Pd$_2$FeCr$_2$ [Cmcm, No. 63] | PBEsol | average bond length from Fe to its 8 closest atoms 2.510 Å